{"compound": "gas-phase reaction Al(CH3CH(CH3)O)(CH3)2 + SiF(OSiH3)3 → Al(CH3)2F + Si(OSiH3)3(OCH(CH3)2)", "system": "second reactant: a molecular model of a fluoride; surface modeled: silica", "method": "r²SCAN-D4//ωB97X-D3(BJ)", "remark": "not checked against measurements; the pair has a much lower bound form, so the molecule may stay on the site instead", "ΔH_rxn at 298 K [kJ/mol]": -20.3}
{"compound": "Ge(100)-(2×1), with one H on each dimer atom", "system": "etch step (*Ge)GeF3 + HCl(g) → *GeH + GeClF3(g) (HCl breaking the last Ge-Ge back bond; once the site has reacted with 2 HF), 1.28 nm² cell", "method": "transition-state theory on RPBE//r²SCAN+rVV10", "remark": "r2SCAN+rVV10 missed its lab check on barriers; other bonds change too", "log10 reaction rate (s⁻¹ per free site, from gas, 1 Torr, 25 °C)": -29.5, "log10 reaction rate (s⁻¹ per free site, from gas, 1 Torr, 250 °C)": -15.7, "log10 reaction rate (s⁻¹ per free site, from gas, 1 Torr, 600 °C)": -8.2}
{"compound": "the gas-phase dissociation WF⁻ → W⁻ + F", "method": "ωB97M-V//ωB97X-D3(BJ)", "remark": "not checked against measurements", "ΔE_diss(0 K) [eV]": 5.76}
{"compound": "monoclinic HfO₂", "system": "Mg-for-Hf substitution (Mg_Hf), q = -2, w/o free-carrier scattering, directional avg.", "method": "r²SCAN + T-matrix and Boltzmann transport", "remark": "this method missed its lab check on dopants that give free carriers; the defect's scattering is probably a little low; the host's anharmonic force constants fit less well than usual", "phononic thermal conductivity at 300 K with 1 × 10¹⁷ defects per cubic centimeter [W/m·K]": 13.0, "κL at 300 K with 1 × 10¹⁸ defects/cm³ [W/m·K]": 13.0, "κph (T = 300 K, n_def = 1 × 10¹⁹ cm⁻³) [W/m·K]": 12.8, "κL at 300 K with 1 × 10²⁰ defects/cm³ [W/m·K]": 10.9, "phonon heat conductivity for 1 × 10²¹ defects per cubic centimeter at 300 K [W/m·K]": 5.97}
{"compound": "SiClCH₃/TiSi(210) (Si termination, lattice parameters b < c < a)", "method": "rev-vdW-DF2", "Bader charge on the adsorbate (net) [e]": -0.40, "adsorption-induced work function change at a coverage of one adsorbate per 0.97 nm² [eV]": -0.23, "largest harmonic frequency of the adsorbed species [cm⁻¹]": 3035}
{"compound": "bare β-Si3N4(0001)", "system": "Br atom (bonded to H, and to Si of the surface) of intact adsorbed HBr, coverage 0.67 per nm²", "method": "HSE06 ΔSCF on r²SCAN+rVV10 geometries", "remark": "its lab check passed, but had no case like this; the surface is metastable, as it has a lower form; at best metastable, as a reacted form is lower", "Br 3d5/2 XPS peak position on a binding-energy scale zeroed at the adsorbate-free surface's vacuum level and calibrated with one measured line [eV]": 77.50}
{"compound": "Si(100)-(2×1), with one F on each dimer atom", "system": "etch step F2(g) → F (on a further Si) + F (on its neighbour Ge and a further Si), with the surface's Ge-Si parted (the first reaction of F2 near the Si-Ge dimer bond of (*Ge)2(*GeF)SiF; Ge in place of three of the site's Si neighbours), 1.18 nm² cell", "method": "transition-state theory on HSE06-D3(BJ)//r²SCAN+rVV10", "remark": "r2SCAN+rVV10 missed its lab check on barriers; another bond may react more easily", "log10 of the rate per empty site in s⁻¹ for gas-phase reactant at 1 Torr crossing the barrier at 25 °C": 0.6, "log10 of the rate per empty site in s⁻¹ for gas-phase reactant at 1 Torr crossing the barrier at 250 °C": 1.8, "log10 of the rate per empty site in s⁻¹ for gas-phase reactant at 1 Torr crossing the barrier at 600 °C": 2.6}
{"compound": "the aqueous equilibrium [ZrF2(OH)2(H2O)2] + HF + H2O ⇌ [ZrF3(OH)(H2O)4]", "method": "r²SCAN-D4/SMD//B3LYP-D4 with 12 explicit outer waters", "remark": "not checked against measurements, and ωB97M-V/SMD's mean absolute error on binding constants is 1.8 log units", "logarithm of the equilibrium constant (log_10 K) at 25 °C": 4.8}